- B19 MoPt, (110) slab, 5.8 Å thin film: hybrid DFT (HSE06) (remark: doubtful: it includes the strain energy of another functional's geometry) surface energy σ 3.06 J/m²
- orthorhombic Mg$_2$Cd$_3$S$_4$Se [Imm2, No. 44], (100) slab, 8.2 Å thin film: r2SCAN+rVV10 (remark: doubtful: it includes the strain energy of another functional's geometry) surface energy σ 0.61 J/m²
- monoclinic SrCuMnSe$_3$ [P2$_1$/m, No. 11], (010) slab, 7.8 Å thin film: BEEF-vdW (remark: doubtful: it includes the strain energy of another functional's geometry) surface energy σ 0.40 J/m²
- orthorhombic Co$_3$NiCu$_3$ [Imm2, No. 44], (010) slab, 8.7 Å thin film: BEEF-vdW (remark: doubtful: it includes the strain energy of another functional's geometry) surface energy σ 1.93 J/m²
- tetragonal La$_2$Pd$_2$Ge [P4/mbm, No. 127], (101) slab, 10.6 Å thin film: DFT (r2SCAN) surface energy σ 0.97 J/m²
- tetragonal BaAg$_4$Zn$_4$ [I4/m, No. 87], (001) slab, 9.1 Å thin film: DFT (r2SCAN) surface energy σ 0.89 J/m²
- tetragonal MnFe$_4$Ni$_5$ [P4/m, No. 83], (110) slab, 11.7 Å thin film: hybrid DFT (HSE06) (remark: doubtful: it includes the strain energy of another functional's geometry) surface energy σ 2.07 J/m²
- monoclinic Ni$_2$Cu [C2/c, No. 15], (001) slab, 10.1 Å thin film: hybrid DFT (HSE06) (remark: doubtful: it includes the strain energy of another functional's geometry) surface energy σ 1.14 J/m²
- tetragonal YZrAs [I4/mmm, No. 139], (100) slab, 8.1 Å thin film: PET-OMAD-S (machine-learned potential) surface energy σ 1.42 J/m²
- HfTa4C5 [I4/mmm], (110) surface, 8.9 Å film: PET-OMat-S (machine-learned potential) surface energy σ 1.23 J/m²
- tetragonal TiAu$_4$ [I4/m, No. 87], (101) slab, 13.5 Å thin film: hybrid DFT (HSE06) (remark: doubtful: it includes the strain energy of another functional's geometry) surface energy σ 1.57 J/m²
- V6Ga2C [I4/mmm], (101) surface, 13.2 Å film: DFT (r2SCAN) surface energy σ 2.43 J/m²
- Ti2In [Cmcm], (001) surface, 12.0 Å film: r2SCAN+SOC (remark: doubtful: it includes the strain energy of another functional's geometry) surface energy σ 1.79 J/m²
- Rh5Ni [P4/mmm], (110) surface, 3.8 Å film: BEEF-vdW (remark: doubtful: it includes the strain energy of another functional's geometry) surface energy σ 2.33 J/m²
- orthorhombic HfIrAl$_2$ [Cmcm, No. 63], (010) slab, 19.1 Å thin film: rev-vdW-DF2 (remark: doubtful: it includes the strain energy of another functional's geometry) surface energy σ 2.09 J/m²
- tetragonal Au$_2$Cu [I4/mmm, No. 139], (001) slab, 5.7 Å thin film: HSEsol+SOC (remark: doubtful: it includes the strain energy of another functional's geometry) surface energy σ 1.03 J/m²
- orthorhombic CdHg$_2$Te$_3$ [F222, No. 22], (110) slab, 4.5 Å thin film: PET-MAD-S 1.6 (machine-learned potential) surface energy σ 0.17 J/m²
- L12 Pt3In [Pm-3m], (111) surface, 11.5 Å film: DFT (r2SCAN) surface energy σ 1.44 J/m²
- Hf6GaSb2 [P-62m], (10-10) surface, 13.0 Å film: DFT (PBEsol) surface energy σ 1.81 J/m²
- MoAs2 [C2/m], (110) surface, 9.1 Å film: PET-OMat-S (machine-learned potential) surface energy σ 1.05 J/m²
- triclinic potassium tribromide (KBr$_3$) [P$\bar{1}$, No. 2], (001) slab, 14.0 Å thin film: DFT (PBEsol) surface energy σ 0.10 J/m²
- tetragonal CaLa$_4$Te$_5$ [I4/mmm, No. 139], (110) slab, 12.7 Å thin film: DFT-LDA (remark: doubtful: it includes the strain energy of another functional's geometry) surface energy σ 0.54 J/m²
- rhombohedral BaNiCu$_2$ [R3m, No. 160], (11$\bar{2}$0) slab, 8.3 Å thin film: DFT (r2SCAN) surface energy σ 0.93 J/m²
- hexagonal SrMgGa$_4$ [P$\bar{6}$m2, No. 187], (11$\bar{2}$0) slab, 6.6 Å thin film: DFT (r2SCAN) surface energy σ 0.73 J/m²